First-principles data

rhombohedral Ce1 Ni1 (space group R-3m) was studied in HSEsol+SOC, where its density of states within about 0.2 eV of the Fermi level equals 0.846 states/eV per atom, its mean Fermi velocity equals 4.749 10⁵ m/s and its energy relative to the Cmcm structure equals 442.7 meV/atom.

cubic Al1 Cu1 Pt1 Sc1 (space group F-43m) was studied in OFR2, where its density of states within about 0.2 eV of the Fermi level equals 0.466 states/eV per atom and its mean Fermi velocity equals 5.719 10⁵ m/s.

Within r2SCAN-L, cubic Ga1 Se1 (space group Fm-3m) is found to have a density of states within about 0.2 eV of the Fermi level of 0.444 states/eV per atom, a mean Fermi velocity of 8.999 10⁵ m/s and an energy relative to the I4/mmm structure of 39.21 meV/atom.

rhombohedral Mn1 N2 Sc6 Zn1 (space group R32) was studied in LDA, where its density of states within about 0.2 eV of the Fermi level equals 1.107 states/eV per atom, its spin polarisation near the Fermi level equals -12.94 % and its largest spin moment on one atom equals 3.272 μB.

Within HSE06, trigonal Ge2 Mo1 Ti3 (space group P-3m1) is found to have a density of states within about 0.2 eV of the Fermi level of 0.432 states/eV per atom.

rhombohedral Al1 Mn1 O6 Sc2 (space group R3) was studied in r2SCAN, where its density of states within about 0.2 eV of the Fermi level equals 0.406 states/eV per atom, its spin polarisation near the Fermi level equals 100 % and its largest spin moment on one atom equals 3.732 μB.

monoclinic C4 Hf1 Mo1 Nb2 (space group C2/m) (+1.5% uniaxial strain along [001], other dimensions held) was studied in PBEsol, where its density of states within about 0.2 eV of the Fermi level equals 0.419 states/eV per atom, its energy relative to the unstrained cell equals 3.858 meV/atom and its uniaxial stress, positive in tension equals 7.448 GPa.

Within r2SCAN, tetragonal Ba1 Fe1 La1 Nb1 O6 (space group I-4) is found to have a density of states within about 0.2 eV of the Fermi level of 0.330 states/eV per atom, a spin polarisation near the Fermi level of -100 % and a largest spin moment on one atom of 3.754 μB.

Within PBEsol, MoAu2 (space group Cmcm) (on the lattice of MoPd2) is found to have a density of states within about 0.2 eV of the Fermi level of 0.778 states/eV per atom.

tetragonal Cu1 La1 Si1 (space group P4/nmm) was studied in AM05+U+SOC, where its density of states within about 0.2 eV of the Fermi level equals 0.646 states/eV per atom.

Within PBEsol, tetragonal ordered TiIn0.5Al0.5 (space group P4/mmm) (-1.6% biaxial strain in the (100) plane) is found to have a density of states within about 0.2 eV of the Fermi level of 0.848 states/eV per atom, a mean Fermi velocity of 3.005 10⁵ m/s, an energy relative to the unstrained cell of 6.452 meV/atom and a mean in-plane stress, positive in tension of -3.674 GPa.

cubic Co2 Mg1 (space group Fd-3m) (spins tetrahedral) was studied in PBEsol (remark: doubtful), where its density of states within about 0.2 eV of the Fermi level equals 1.619 states/eV per atom and its energy relative to the parallel start equals 74.26 meV per Co atom.